Simulation summary

At the Boltzmann equation in r²SCAN level, Mg₂ZnTe₃ [Cc] shows a ratio of the largest to the smallest principal lattice thermal conductivity at 300 K calculated with r2SCAN of 1.12, a r2SCAN phonon thermal conductivity κph in the direction of poorest heat conduction at 300 K of 10.25 W m-1 K-1, a mode-averaged phonon linewidth normalized by frequency at 300 K with the r2SCAN meta-GGA of 0.9 % and a r2SCAN BTE lattice thermal conductivity at 300 K, averaged over x, y and z of 10.74 W m-1 K-1.

At the Boltzmann equation in r²SCAN+U level, infinite-layer SrFeO₂ [P4/mmm] (remark: without scattering by spins) shows a ratio of κph along the most conductive direction to that along the least conductive (300 K, Boltzmann equation, r²SCAN+U) of 1.78, a lowest directional κL at 300 K (r2SCAN+U, phonon BTE) of 4.82 W m-1 K-1 and an average κ_lat (r2SCAN+U, 300 K) of 7.32 W m-1 K-1.

According to DFT (r2SCAN), V₂MoMnB₄ [Pmm2] has a bulk modulus of 268 GPa.

At the DFT (r2SCAN) level, HfCuGeAs(102) surface [P4/nmm] shows a work function Φ of 4.2 eV.